Simulation summary

Si–O bond cleavage in the silicon oxynitride cluster model Si(NH₂)₂(OH)-OSiH₃ by OH⁻ in aqueous solution, 3 additional explicit water molecules, 1 M etchant, associative mechanism
functional: PBE0-D3(BJ)/SMD//B3LYP-D4
remark: this method missed its lab check
G(reactant complex) − G(separated reactants) at 25 °C: -10.1 kJ mol⁻¹
ΔG‡(TS1) vs. separated reactants (Si–O formation + H transfer, 25 °C): 51.4 kJ mol⁻¹
Gibbs free energy of the intermediate (adduct) relative to the separated reactants at 25 °C: 17.8 kJ mol⁻¹
relative free energy of TS2 at 25 °C (Si-O cleavage, separated reactants taken as zero): 38.5 kJ mol⁻¹
ΔGPC relative to isolated reactants (T = 25 °C): 3.7 kJ mol⁻¹

Be-doped polar orthorhombic ZrO₂ (Pca2₁) with Be on 3.12% of cation sites and charge-compensating vacancies on 1.56% of O sites, (001) film, 0% biaxial strain, Zr₃₁BeO₆₃ SQS cell, single domain, axis 1 = long axis, axis 3 ∥ P (fluorite reference)
functional: LDA
remark: not checked against measurements
elastic stiffness C11: 370 GPa
elastic stiffness C22: 374 GPa
elastic stiffness C33: 358 GPa
elastic stiffness C23: 126 GPa
elastic stiffness C13: 127 GPa
elastic stiffness C12: 154 GPa

Mo(110) with adsorbed BF₃ and no other surface species or termination layer, molecular adsorption, coverage 0.89 nm⁻²
functional: r2SCAN+rVV10
length of the shortest adsorbate-to-surface B-Mo bond: 2.47 Å
length of the shortest adsorbate-to-surface F-Mo bond: 2.33 Å
maximum change in B–F bond length upon adsorption: 0.096 Å

Si, S on a lattice site, net magnetization 1 μB (q = +1), 0 μB (q = 0)
functional: DD-r2SCAN + one-dimensional multiphonon theory with HSE06 coupling
remark: from an extrapolated curve; other routes probably dominate; such values missed their lab check badly, and real capture can be far faster
σn(T = 300 K) for direct multiphonon capture of an electron at a defect of charge +1: 4.3e-18 cm²

Hf(NMe2)4 adsorbed on bare Si0.5Ge0.5(100), with buckled dimers (p(2×2)), molecular adsorption, coverage 0.82 nm⁻²
functional: r2SCAN+rVV10
remark: one random arrangement of the alloy; a bond of the surface opens
deformation energy of the surface: 0.84 eV
adsorbate distortion energy: 2.90 eV
interaction energy of the deformed adsorbate and surface: -7.86 eV
Ec^nl contribution to E_ads: -0.89 eV

sublimation of 2 Cu(OAc)(s) to Cu₂C₄H₆O₄(g), chain polymer in P21/m, Z(primitive) = 4
functional: rev-vdW-DF2
remark: this method missed its lab check on differences between like compounds; a free molecule has an imaginary mode
zero-point energy contribution to the sublimation enthalpy: -3.6 kJ mol⁻¹

ZnO, As-on-O substitution, charge +1, spin 1, about C1 symmetry, nucleus: O with 4 Zn at 1.94 to 1.99 Å, 3.3 Å from the atom with the most spin
functional: HSE
p-orbital spin population in the atom's PAW sphere: 0.052 electrons

the reaction Ru(acac)2(CO)2(g) + 19/2 O2(g) → Ru(s) + 6 CO2(g) + 6 CO(g) + 7 H2O(g), acac: acetylacetonate
functional: CCSD(T) with measured sublimation enthalpies
ΔHr at 298 K: -38.09 eV

gas-phase dissociation CHCl=CHCl → CHCl + CHCl, parent molecule: (Z)-1,2-dichloroethylene
functional: B2GP-PLYP-D3(BJ)//ωB97X-D3(BJ)
remark: not checked against measurements; a ground state's spin is unsure
bond dissociation energy D_0: 6.70 eV

elementary step CH₃CH(CH₃)OH* + * → CH₃CH(CH₃)O* + H* on Ir(111)
functional: rev-vdW-DF2
remark: this method missed its lab check
Ea from the adsorbed reactant: 0.71 eV
apparent activation energy relative to the gas-phase reactant: -0.16 eV

Gd-doped polar orthorhombic HfO₂ (Pca2₁) with Gd on 12.5% of cation sites and charge-compensating vacancies on 3.12% of O sites, (001) layer biaxially strained by 0%, one Hf₂₈Gd₄O₆₂ quasirandom cell, no configurational averaging
functional: r²SCAN
remark: not checked against measurements
lattice parameter a: 5.274 Å
unit-cell edge b: 5.077 Å
lattice constant c: 5.134 Å

InGaZnO₄ (amorphous, low density, 5.53 g/cm³), O atom (bonded to 1 Ga and 2 Zn; to 1 In, 1 Ga and 2 Zn without the defect; 2.74 Å from the defect) at an O vacancy (charge 0; the missing O was bonded to 1 Ga and 2 Zn; nearest metals Ga at 1.4 Å, Zn at 1.8 Å, Ga at 2.9 Å, Zn at 3.1 Å and Ga at 3.8 Å)
functional: r²SCAN
remark: such values missed their lab check; a learned potential made the glass
¹⁷O NMR quadrupolar coupling parameter C_Q: 5.13 MHz
quadrupole asymmetry parameter η: 0.29